Computed values

DD-RSH-CAM run on Ba2CaS3 [P-3m1, no. 164] finished: calculated direct gap E_g,dir = 4.010 eV